Computed values

[DFT-PBEsol] ordered Ga0.75Al0.25P0.25As0.75 (Pmm2), +1.5% (001) biaxial strain (remark: without LO-TO splitting): highest-frequency Γ mode without LO–TO splitting = 406 cm^-1
[DFT-r2SCAN] RhAl3S6 (R-3), +1.6% uniaxial strain along [0001] (remark: without LO-TO splitting): highest-frequency Γ mode without LO–TO splitting = 395 cm^-1
[DFT-r2SCAN] TaVPt6 (Cmmm), +1.6% (001) biaxial strain (remark: without LO-TO splitting): highest-frequency Γ mode without LO–TO splitting = 190 cm^-1
[DFT-r2SCAN] Mg4Cd2TeSe5 (P1) (remark: without LO-TO splitting): highest-frequency Γ mode without LO–TO splitting = 295 cm^-1